Simulation summary

an IrAl/ZrO2/IrAl capacitor (polar Pca2_1 (001) film, (110) electrodes, short-circuited) (8 cation planes thick, CsCl-type IrAl strained to fit the film, abrupt single-domain model, polarization counted from cubic fluorite, polarized from bottom to top, with one O moved from the film's outermost layer into the electrode at the bottom interface, one per 80 Å², neutral cell, planes counted from the interface that the polarization points away from) was studied in r2SCAN+rVV10 (remark: not checked against measurements; an electrode reconstructed), where its defect-induced band shift relative to the Fermi level in cation plane 1 equals -0.08 eV, its defect-induced band shift relative to the Fermi level in cation plane 2 equals -0.12 eV, its defect-induced band shift relative to the Fermi level in cation plane 3 equals -0.14 eV, its defect-induced band shift relative to the Fermi level in cation plane 4 equals -0.11 eV, its defect-induced band shift relative to the Fermi level in cation plane 5 equals -0.09 eV and its defect-induced band shift relative to the Fermi level in cation plane 6 equals -0.07 eV.

Within r2SCAN+rVV10, a shorted FeCAP made of (001)-oriented Pca21 ZrO2 and (100)-oriented, oxygen-terminated RuO2 electrodes (8 cation planes thick, rutile RuO2 strained to fit the film, abrupt single-domain model, polarization counted from cubic fluorite, polarized from bottom to top, with one O moved from the film's outermost layer into the electrode at the top interface, one per 80 Å², neutral cell, planes counted from the interface that the polarization points away from) (remark: not checked against measurements; an electrode reconstructed; the film's middle turned into the tetragonal phase) is found to have a defect-induced band shift relative to the Fermi level in cation plane 1 of -0.06 eV, a defect-induced band shift relative to the Fermi level in cation plane 2 of -0.11 eV, a defect-induced band shift relative to the Fermi level in cation plane 3 of -0.14 eV, a defect-induced band shift relative to the Fermi level in cation plane 4 of -0.16 eV, a defect-induced band shift relative to the Fermi level in cation plane 5 of -0.18 eV and a defect-induced band shift relative to the Fermi level in cation plane 6 of -0.17 eV.